Simulation summary

formula	space group	system	theory	remark	surface energy [J m-2]
Mg2Zn3Se2Te3	R3m	(11-20) surface, 6.4 Å film	r2SCAN meta-GGA	-	0.37
FeIr2Rh	I-4m2	(100) surface, 3.8 Å film	GGA-PBEsol	-	2.91
perovskite SrHfS3	Pnma	(100) surface, 10.6 Å film	PET-OMat-S+D3(BJ) (machine-learned potential)	-	0.82
BeGeN2	I-42d	(110) surface, 7.4 Å film	HSE06 hybrid DFT	-	2.30
ScNb2B6	P6/mmm	(10-10) surface, 9.3 Å film	PET-MAD-S 1.6 (machine-learned potential)	-	3.56
(101)-oriented BaAlGeF surface	P4/nmm	d_slab = 15.5 Å	r2SCAN+SOC	doubtful: it includes the strain energy of another functional's geometry	0.71
(11-20)-oriented PtAu2 surface	P-3m1	d_slab = 7.1 Å	vdW-DF2	doubtful: it includes the strain energy of another functional's geometry	1.00
(100)-oriented Ta2SnSe4 surface	Imm2	d_slab = 5.1 Å	r2SCAN meta-GGA	-	0.74
(10-10)-oriented Sc2SiTe surface	R-3m	d_slab = 5.7 Å	r2SCAN meta-GGA	-	1.20
(11-20)-oriented Cd3S2Te surface	P3m1	d_slab = 8.5 Å	GGA-PBEsol	-	0.28
(010)-oriented La2ZnSi surface	P2_1/m	d_slab = 8.2 Å	r2SCAN meta-GGA	-	0.99
(11-20)-oriented Zr2AlC surface	R-3m	d_slab = 4.9 Å	HSEsol	doubtful: it includes the strain energy of another functional's geometry	2.45
MgLaNi2P2	P-3m1	(11-20) surface, 4.0 Å film	N12	doubtful: it includes the strain energy of another functional's geometry	1.22
(001)-oriented Sr2Ag surface	C2/m	d_slab = 22.5 Å	BEEF-vdW	doubtful: it includes the strain energy of another functional's geometry	0.48
(100)-oriented ordered Mg0.5Zn0.5Se surface	Pmn2_1	d_slab = 6.1 Å	r2SCAN+D3(BJ)	doubtful: it includes the strain energy of another functional's geometry	0.62
(10-10)-oriented ScCuIn surface	P-62m	d_slab = 12.7 Å	r2SCAN+SOC	doubtful: it includes the strain energy of another functional's geometry	1.56
Rb2TlBr3	Immm	(001) surface, 14.3 Å film	GGA-PBEsol	-	0.20
(10-10)-oriented PtCu2 surface	P-3m1	d_slab = 9.2 Å	MEAM (force field)	-	1.64
(110)-oriented Hf5MnFe4 surface	P4/mmm	d_slab = 8.8 Å	PET-OMat-S (machine-learned potential)	-	2.09
(10-10)-oriented NaSrBi surface	P-62m	d_slab = 14.4 Å	WC	-	0.70
(11-20)-oriented YAgAl4Ge2 surface	R-3m	d_slab = 6.3 Å	HISS	doubtful: it includes the strain energy of another functional's geometry	1.07
(101)-oriented AgCu2Al2 surface	P4/mbm	d_slab = 10.3 Å	PET-OMat-S (machine-learned potential)	-	1.08
RhGe	Pnma	(001) surface, 6.5 Å film	MACE-MPA-0 (machine-learned potential)	-	1.39
(10-11)-oriented Ta5Nb2Co6 surface	R-3m	d_slab = 8.4 Å	MACE-MPA-0 (machine-learned potential)	-	2.68
RhPt	P4/nmm	(100) surface, 10.9 Å film	PET-MAD-S 1.6 (machine-learned potential)	-	2.31
TiAg2	P6/mmm	(10-11) surface, 11.1 Å film	HISS	doubtful: it includes the strain energy of another functional's geometry	1.13
(010)-oriented AgCu5 surface	Cmmm	d_slab = 10.9 Å	r2SCAN meta-GGA	-	1.79
(010)-oriented WVO4 surface	Pbcn	d_slab = 16.6 Å	r2SCAN meta-GGA	not the ground state; doubtful: the cells may be in different spin or electronic states, so their differences needn't come from the stated change	1.53
(100)-oriented Sr6MgAg surface	I4/mmm	d_slab = 14.3 Å	SOGGA	doubtful: it includes the strain energy of another functional's geometry	0.45
(001)-oriented LaAuIn surface	Pnma	d_slab = 12.3 Å	AM05	doubtful: it includes the strain energy of another functional's geometry	1.21
(001)-oriented Ta2Mn surface	I4/mmm	d_slab = 14.5 Å	MACE-MPA-0 (machine-learned potential)	-	2.54
(110)-oriented Mg3Gd surface	Fm-3m	d_slab = 7.7 Å	GGA-PBEsol	not the ground state	0.95